Calculated properties

formula, case, method, remark, result
bare (110) face of molybdenum, "reaction Ta(NMe2)5 → TaC8H24N4* + C2H6N* (Ta(NMe2)5 = pentakis(dimethylamido)tantalum), 1.12 nm² cell", r2SCAN+rVV10, not checked against measurements, reaction energy to the adsorbed products relative to the separated reactants (annealed surface) -3.62 eV
bare (0001) face of ruthenium, "reaction Ru(EtCp)2 → C14H17Ru* + H* (by C-H scission; Ru(EtCp)2 = bis(ethylcyclopentadienyl)ruthenium) at a full inhibitor layer of isopropanol (bound by iPrOH → C3H7O* + ½ H2; 3.8 per nm²), less one molecule per cell,, 1.57 nm² cell", optB88-vdW//r2SCAN+rVV10, "not checked against measurements; the inhibitors move aside, over an unknown barrier", "reaction energy to the adsorbed products, relative to the separated reactants 0.19 eV"
"methylated a-SiO2 representing SiOCH, with surface densities of 2.8 nm⁻² for Si-CH3 and 1.4 nm⁻² for OH", "reaction [C10H22Si]H* + RuO4 → [C10H22Si]ORuO2(OH)* at a full inhibitor layer of (dimethylamino)dimethyl(octyl)silane (bound by SiMe2(nOct)(NMe2) + H* → SiC10H23* + C2H7N; 0.7 per nm²), 1.45 nm² cell", HSE06-D3(BJ)//r2SCAN+rVV10, not checked against measurements; one patch of a glass that a learned potential made; the slab may have a lower form, "reaction energy to the adsorbed products, relative to the separated reactants -1.68 eV"